Simulation summary

gaseous SnCp⁺, singlet, cation of: (cyclopentadienyl)tin | ωB97X-D3(BJ) | Hirshfeld partial charge on tin 0.70 e | sum of Hirshfeld atomic charges over the C5H5 ligand 0.30 e
gaseous SnH(NMe2)2⁺, singlet, cation of: bis(dimethylamido)hydridotin | ωB97X-D3(BJ) | Hirshfeld partial charge on tin 0.80 e | net Hirshfeld charge on the single-atom hydrogen ligand of the central tin 0.00 e | Hirshfeld fragment charge of each dimethylamide ligand 0.10 e
gaseous SnCl3(NEt2), name: trichloro(diethylamido)tin | ωB97X-D3(BJ) | Hirshfeld partial charge on tin 0.57 e | lowest Hirshfeld partial charge on any Cl atom -0.18 e | maximum Hirshfeld atomic charge q_max(Cl) -0.17 e | Hirshfeld fragment charge q(NEt2) -0.05 e
gaseous SnF(OH)2⁺, singlet, cation of: fluorodihydroxotin | ωB97X-D3(BJ) | Hirshfeld partial charge on tin 1.22 e | Hirshfeld partial charge on fluorine -0.19 e | sum of the O and H Hirshfeld charges in each hydroxo ligand -0.02 e
gaseous Sn(NH2)⁻, triplet, anion of: amidotin | ωB97X-D3(BJ) | Hirshfeld partial charge on tin -0.63 e | q_Hirshfeld(NH2 ligand) -0.37 e | Hirshfeld spin on Sn 1.87 | spin population of the amido fragment from Hirshfeld analysis 0.13
gaseous SnH3Ph⁻, doublet, anion of: trihydrido(phenyl)tin | ωB97X-D3(BJ) (remark: the ion is at best metastable) | Hirshfeld partial charge on tin -0.03 e | lowest net charge from Hirshfeld population analysis on any single-atom H ligand of the central Sn -0.18 e | highest Hirshfeld charge on a terminal H atom bonded to the central Sn -0.16 e | Hirshfeld charge on the phenyl ligand -0.44 e | Hirshfeld spin on Sn 0.54 | minimum Hirshfeld N_α − N_β for one terminal H on the central Sn 0.00
gaseous SnH(OH)3⁻, doublet, anion of: hydridotrihydroxotin | ωB97X-D3(BJ) | Hirshfeld partial charge on tin 0.24 e | net Hirshfeld charge on the single-atom hydrogen ligand of the central tin -0.15 e | q_min (Hirshfeld, one OH ligand) -0.39 e | most positive Hirshfeld fragment charge of a hydroxo (OH) ligand -0.35 e | Hirshfeld spin on Sn 0.57 | unpaired spin population on the terminal H of the central Sn from Hirshfeld analysis 0.21
gaseous SnMeEt⁺, doublet, cation of: ethyl(methyl)tin | ωB97X-D3(BJ) | Hirshfeld partial charge on tin 0.81 e | net Hirshfeld charge on the Me ligand 0.05 e | q_Hirshfeld(Et) 0.14 e | Hirshfeld spin on Sn 0.61 | methyl Hirshfeld spin population 0.14 | Hirshfeld ρ_spin(C₂H₅) 0.25
gaseous SnMe2⁻, doublet, anion of: dimethyltin | ωB97X-D3(BJ) | Hirshfeld partial charge on tin -0.33 e | Hirshfeld charge q(CH3) of each methyl ligand -0.33 e | Hirshfeld spin on Sn 0.87 | Hirshfeld spin density on each methyl ligand 0.07
gaseous SnMe(OMe)⁻, doublet, anion of: methoxo(methyl)tin | ωB97X-D3(BJ) | Hirshfeld partial charge on tin -0.22 e | net Hirshfeld charge on the Me ligand -0.33 e | methoxo ligand charge (Hirshfeld) -0.46 e | Hirshfeld spin on Sn 0.86 | methyl Hirshfeld spin population 0.07 | Hirshfeld spin population of the methoxide ligand 0.07
gaseous SnMe2(NH2)2⁺, doublet, cation of: diamidodimethyltin | ωB97X-D3(BJ) | Hirshfeld partial charge on tin 0.74 e | Hirshfeld charge q(CH3) of each methyl ligand 0.03 e | sum of Hirshfeld atomic charges within each amido ligand 0.10 e | Hirshfeld spin on Sn 0.01 | Hirshfeld spin density on each methyl ligand 0 | Hirshfeld spin population on each NH2 ligand 0.49
gaseous SnH3(NHMe)⁻, doublet, anion of: trihydrido(methylamido)tin | ωB97X-D3(BJ) (remark: the ion is at best metastable) | Hirshfeld partial charge on tin -0.05 e | lowest net charge from Hirshfeld population analysis on any single-atom H ligand of the central Sn -0.21 e | highest Hirshfeld charge on a terminal H atom bonded to the central Sn -0.16 e | Hirshfeld charge on the methylamido ligand -0.42 e | Hirshfeld spin on Sn 0.53 | minimum Hirshfeld N_α − N_β for one terminal H on the central Sn 0.00